First-principles data

We ran r2SCAN on Ba3Sc2Cu2O5S2 in I4/mmm (-1.5% uniaxial strain along [001]) (remark: without LO-TO splitting) and found that its highest zone-center phonon is 726 cm⁻¹.